Computed values

Q: What does LDA give for HfS2Se2Te (P-1)?
A: The computed band-gap energy is 0.5 eV.